DFT results

* dehydrated amorphous SiO$_{2}$ surface exposing strained silicon atoms and bearing 1.4 free OH groups per square nanometer, C atom (bonded to 3 H and C) of intact adsorbed SiMe3(OEt), coverage 0.69 per nm²: r2SCAN on r2SCAN+rVV10 geometries (remark: one small patch, and a learned potential made the glass; the surface is metastable, as it has a lower form) Bader charge of C (ground state) 0.04 e, Bader charge of C (with the core hole, counting its charge) -1.11 e, adsorbate's gain of Bader electrons with the core hole (which overstates the charge transfer) 0.07